## LaGa2Ge2 (P-3m1), (11-20) surface, 8.8 Å film
LDA results
computed band-gap energy: 0.00 eV